Computed values

a mean-field microkinetic model on optB88-vdW//rev-vdW-DF2 (worse than guessing on published processes) gives thermal ALD of iridium films on Ir(111) from Ir(CH2CHCH2)3, with O3 as the second reactant (doses: 10 Pa for 2 s then 100 Pa for 10 s, with 5 s purges) (remark: this model missed its lab check; the precursor already loosens a ligand as it lands; the model has no sink for the precursor's carbon, so any that stays limits growth; no sign that the precursor is stable; saturation is unsure, as dense layers rebuild the surface; near this end, the outcome rests on a by-product's vapour pressure, which is very unsure) an upper temperature limit of the ALD window (scanned from 50 to 400 °C) of 350 °C.

HSE06-D3(BJ)//r2SCAN+rVV10 gives the reaction PH3(g) → PH2* + H* (dissociative adsorption) at the two atoms of one dimer (bare Si and bare Si) on clean Si(001)-(2×1) with a subsurface P atom under the reaction site (2.36 nm² slab cell) (remark: r2SCAN+rVV10 missed its lab check on barriers; its electronic state is in doubt) a TS energy vs. separated reactants of -0.71 eV and an energy barrier of the reverse step of 1.83 eV.

HSE06 ΔSCF gives an O atom (bonded to 1 Ga at 1.85 Å and 2 Al at 1.88 to 1.92 Å; 1.1 Å into the amorphous Al2O3 from the interface) in a stack of Al2O3 on the Ga-terminated (001) face of GaAs (remark: atoms' shifts narrowly missed their lab check; one small model of the interface) an O 1s core-electron binding energy shift (ΔCEBE), with the a-Al2O3 interior average set to zero of -1.08 eV.

B2GP-PLYP-D3(BJ)//ωB97X-D3(BJ) predicts that the gas-phase ion-pair formation e⁻ + WCl5(AsH3) → WCl5⁻ + AsH3⁺ + e⁻ (remark: not checked against measurements) has a 0 K thermochemical threshold energy of 7.08 eV.